Simulation summary

compound & space group & case & theory & electron work function [eV] & observed \\
\hline
tetragonal SnHgCuAgS$_4$(101) surface & I$\bar{4}$ & outermost layer S, subsurface Cu & r²SCAN & 6.25 & - \\
rhombohedral CrMn$_3$S$_6$(0001) surface & R$\bar{3}$ & outermost layer 3 S, subsurface Mn & r²SCAN & 5.85 & - \\
orthorhombic In$_2$Zr$_3$Hf$_3$(001) surface & Pmmm & outermost layer ZrIn, subsurface 2 Hf & r²SCAN & 3.68 & - \\
monoclinic Mo$_2$VS$_4$(001) surface & C2/m & outermost layer Mo, subsurface S & r²SCAN & 3.97 & - \\
tetragonal Hg-1212(103) surface & P4/mmm & outermost layer a half-occupied layer of CaHg, subsurface CuO & r²SCAN & 3.59 & - \\
L21 TiCo$_2$Ge(100) surface & - & outermost layer TiGe, subsurface 2 Co & r²SCAN & 3.61 & - \\
tetragonal Al$_4$Rh$_5$Mn(110) surface & P4/mmm & outermost layer Al4Rh5Mn, subsurface Al4Rh5Mn & r²SCAN & 4.78 & - \\
orthorhombic PdY(110) surface & Cmcm & outermost layer Pd, subsurface Y & r²SCAN & 3.86 & - \\
La5Rh2 & C2/c & (100) surface, ending in La over Rh & r²SCAN & 2.48 & - \\
open-framework silicon (Si24) & Cmcm & (011) surface, outermost layer Si, subsurface Si and Si & r²SCAN & 4.84 & Si (diamond, Fd-3m): work function 4.8 eV (300 K) \\
tetragonal Sn$_3$NiBa(101) surface & I4mm & outermost layer Sn, subsurface Ni & r²SCAN & 4.55 & - \\
D03 triiron silicide(111) surface & - & outermost layer a half-occupied layer of Fe, subsurface Fe and Si & r²SCAN & 3.99 & - \\
LaScSi & I4/mmm & (103) surface, ending in Sc over Si & r²SCAN & 3.36 & - \\
rhombohedral Ni$_9$Mg$_2$Ca(0001) surface & R$\bar{3}$m & outermost layer a half-occupied layer of Ni, subsurface Mg & r²SCAN & 3.53 & - \\
antiperovskite Ti3InC & Pm-3m & (110) surface, ending in TiInC over 2 Ti & r²SCAN & 3.75 & - \\
La5Pd2O12 & C2/m & (100) surface, ending in LaPd2O4 over 4 O & r²SCAN & 4.06 & - \\